HSE06 on r²SCAN geometries run on amorphous GaZnO_x (Ga/Zn = 2/1), O atom (bonded to 2 Ga and 1 Zn; 3.83 Å from the defect) at interstitial H (charge -1; as H on metal; nearest metals Zn at 1.6 Å, Ga at 1.9 Å, Ga at 2.9 Å, Ga at 2.9 Å and Ga at 3.0 Å) (remark: such values missed their lab check; a learned potential made the glass; usually not the lowest form at this charge) finished: C_Q(¹⁷O) = 5.55 MHz
r²SCAN-D4//ωB97X-D3(BJ) run on gas-phase dissociation SbH2(NEt2) → SbH(NEt2) + H (remark: not checked against measurements) finished: bond dissociation energy (BDE) at 0 K = 2.51 eV
HSE06 on r²SCAN geometries run on interstitial K in amorphous Y2O3, charge q = +1, E_F − E_VBM = E_g/2, mean of the per-cell minimum-energy sites (remark: not checked against measurements; a learned potential made the glass; the glass settled further in some cells) finished: dissolution energy with respect to a free K atom = -0.99 eV
transition-state theory with Eckart tunneling on PBE0-D3(BJ)//ωB97X-D3(BJ) run on gas-phase protolysis MnCp2 + HCOOH → Mn(HCOO)Cp + CpH (remark: the same calculation in ωB97M-V missed its lab check on rates; a ground state's spin is unsure) finished: log10 rate constant (cm3 molecule-1 s-1, 100 °C, high-P limit) = -12.3, log10 rate constant (cm3 molecule-1 s-1, 200 °C, high-P limit) = -12.8, log10 rate constant (cm3 molecule-1 s-1, 300 °C, high-P limit) = -13.0, log10 rate constant (cm3 molecule-1 s-1, 400 °C, high-P limit) = -13.2
harmonic transition-state theory on optB88-vdW//rev-vdW-DF2 run on SiF4* → SiF3* + F* on Ru/Si-terminated CsCl-type RuSi(110) with 12.3 F/nm² preadsorbed, simulation cell of 0.97 nm² in the surface plane (remark: the same calculation in rev-vdW-DF2 missed its lab check on clean surfaces' barriers; the layer has a lower arrangement that the search missed; the surface itself rearranges; counts from the reactant's rearranged layer; may include a further rebuilding of the surface) finished: log₁₀ of the reaction probability per gas-surface collision at 300 °C, without blocking by the layer = -19.1
HISS run on O vacancy close to the o-HfO2(100)/a-SiO2 heterointerface, 1.8 Å on the HfO2 (orthorhombic) side of interface 1, site bonded to 3 hafnium atoms (remark: one site in one model; a metastable level in HSE06; the same calculation in HSE06 missed its lab check) finished: thermodynamic transition level (+1/0) with respect to the valence band maximum of orthorhombic HfO2 = 4.64 eV, thermodynamic transition level (0/-1) with respect to the valence band maximum of orthorhombic HfO2 = 6.03 eV, thermodynamic transition level (-1/-2) with respect to the valence band maximum of orthorhombic HfO2 = 5.52 eV
ωB97M-V//ωB97X-D3(BJ) run on gas-phase dissociation Co(tBu-dad)2⁻ → Co(tBu-dad)⁻ + tBu-dad, tBu-dad: 1,4-di-tert-butyl-1,4-diazabutadiene (remark: not checked against measurements; spin-contaminated; a ground state's spin is unsure) finished: dissociation energy (T = 0 K) = 3.29 eV
PBEsol on r²SCAN geometries run on ScAl (space group Pm-3m), V on Al's site (remark: not checked against measurements) finished: defect formation energy of dissolved V, chemical potentials fixed by bulk V and bulk Al = 0.90 eV
HSE run on monoclinic ZrO2 (space group P21/c), F on O's site next to La on Zr's site, in its lowest form at each charge (remark: not checked against measurements) finished: algebraically smallest eigenvalue of P_ij, the elastic dipole tensor, in the 0 charge state (positive if the crystal expands) = 14.9 eV, second-largest principal component of the elastic dipole tensor for charge state 0 (positive if the defect expands the lattice) = 20.0 eV, P_1 in the 0 charge state (elastic dipole principal values ordered P_1 ≥ P_2 ≥ P_3, positive for dilatation of the crystal) = 22.3 eV
r²SCAN run on amorphous In-Ga-Zn-O (In:Ga:Zn = 2:3:1), O atom (bonded to 1 In and 2 Ga at 1.83 to 2.04 Å), defect-free, melt-quenched sample 6 (remark: such values missed their lab check; a learned potential made the glass) finished: C_Q(¹⁷O) = 4.58 MHz, asymmetry η_Q of the quadrupole coupling tensor = 0.63
rev-vdW-DF2//r²SCAN+rVV10 run on otherwise H-covered AlN(0001), reaction H2O(g) + C2H5* → OH* + C2H6(g) (exchange with a surface group; the molecule's H atom bonds to the surface group's C atom, and the rest of the molecule stays on the surface) at a surface Al atom, H on three top atoms in four, a neighbouring Al bears H, 1.00 nm² cell (remark: not checked against measurements; the surface rearranged as it relaxed) finished: adsorption energy prior to reaction (negative values indicate binding) = -1.96 eV, overall reaction energy ΔE (isolated reactants → isolated products) = -1.56 eV, reaction energy ΔE_r before product desorption, referenced to the separated reactants = -2.19 eV, energy of desorption of the volatile reaction product = 0.63 eV
HSE06-D3//r²SCAN+rVV10 run on WCl5/hexagonal La2O3(0001) (clean), non-dissociative adsorption, θ = 0.83 nm⁻² (remark: not checked against measurements) finished: energy of adsorption, negative when adsorption is favorable = -4.24 eV
DFT-LDA run on rutile TiO2 with 2 Y_Ti and 1 V_O per 8-f.u. cell, (110) film commensurately strained to a RuO2 substrate, minimum-energy configuration among those examined, Cm symmetry (remark: not checked against measurements; the rutile cell may be better seen as another phase, as it has trigonal-prismatic sites; the rutile cell is partly reconstructed; for one orientation of the dopants; the film keeps a shear from its dopants' order) finished: basal-parameter misfit strain imposed on the film plane (+ tensile, − compressive) = -5.65 %, in-plane strain ε_c imposed through lattice constant c (tensile > 0) = -0.73 %
G0W0@ωB97X-D3(BJ)//ωB97X-D3(BJ) run on gaseous BMe2(NCO), name: (isocyanato)dimethylborane (remark: not checked against measurements) finished: binding energy of the occupied level numbered 12 from the HOMO, degenerate sets counted once = 22.5 eV, binding energy of the occupied level numbered 13 from the HOMO, degenerate sets counted once = 23.5 eV, binding energy of the occupied level numbered 14 from the HOMO, degenerate sets counted once = 29.2 eV, binding energy of the occupied level numbered 15 from the HOMO, degenerate sets counted once = 34.0 eV
HSE06-D3(BJ)//r²SCAN+rVV10 with a ωB97M-V cluster correction run on Ge(111), with one H on each top Ge atom, etch step (*Ge)Ge(OH)3 + H2O(g) + NH3(g) → *GeH + Ge(OH)4(g) + NH3(g) (H2O breaking the last Ge-Ge back bond, with NH3 as the proton's relay; once the site has reacted with 2 H2O), 1.25 nm² cell (remark: r2SCAN+rVV10 missed its lab check on barriers; may include the relief of strain in an etched pit) finished: E(TS) − E(adsorbed products) = 0.98 eV
ωB97M-V/C-PCM//B3LYP-D4 run on F⁻-induced Si–O bond scission in the SiO2 model cluster Si(OH)2F-OSi(OH)3 in water, no additional explicit H2O molecules, 1 mol/L etchant, associative route (remark: this method missed its lab check; with so few waters the separated reactants lie too high, so the etchant seems too reactive) finished: Gibbs free energy of association of the separated reactants into the reactant complex at 25 °C = -69.1 kJ/mol, ΔG‡(TS1) vs. separated reactants (Si–F formation, 25 °C) = -57.2 kJ/mol, Gibbs energy of the addition intermediate at 25 °C measured from the isolated reactants = -77.2 kJ/mol, free-energy change from the separated reactants to the second transition state (Si–O bond scission accompanied by hydrogen transfer) at 25 °C = -9.8 kJ/mol, relative Gibbs energy of the post-reaction complex (25 °C, separated reactants as zero) = -44.0 kJ/mol